Calculated properties

crystal  space group  system  functional  remark  result
monoclinic hafnium dioxide  -  point defect Rh(Hf), net spin 0 μB at charge -1 and 1 μB at charge -2  HISS  the carrier changes its orbital on the way; from an extrapolated curve; such barriers missed their lab check, and real ones can be far lower  ΔEb for electron capture, q = -1 (classical, from potential energy curves along the configuration coordinate) 0.03 eV
beta-Si3N4  P63/m  Re on Si's site, net spin 2 μB at charge -5 and 1 μB at charge -6  HISS  an unsure charge correction; such barriers missed their lab check, and real ones can be far lower  ΔEb for electron capture, q = -5 (classical, from potential energy curves along the configuration coordinate) 0.07 eV; activation barrier for capture of an electron at charge -5, Marcus model 0.06 eV
wurtzite GaN  P63mc  Si on N's site, net spin 1 μB at charge 0 and 0 μB at charge -1  r2SCAN  from an extrapolated curve; such barriers missed their lab check, and real ones can be far lower  classical barrier for hole capture at charge state -1 (configuration-coordinate diagram) 0.44 eV
alpha-quartz silicon dioxide  No. 154  point defect O(i), net spin 0 μB at charge 0 and 1 μB at charge -1  HSE06  a lower electronic state was found; such barriers missed their lab check, and real ones can be far lower  classical barrier for hole capture at charge state -1 (configuration-coordinate diagram) 0.09 eV
diamond cubic Si  Fd-3m  interstitial N, net spin 1 μB at charge 0 and 0 μB at charge -1, in a metastable form at charge -1  HISS  such barriers missed their lab check, and real ones can be far lower  ΔEb for electron capture, q = 0 (classical, from potential energy curves along the configuration coordinate) 0.03 eV; activation barrier for capture of an electron at charge 0, Marcus model 0.03 eV; nonradiative hole capture barrier in the Marcus approximation, charge state -1 before capture 1.43 eV